Simulation summary

Task: estimate the r²SCAN result for TiCu4Au [F-43m, no. 216].
Answer: bulk modulus B 169 GPa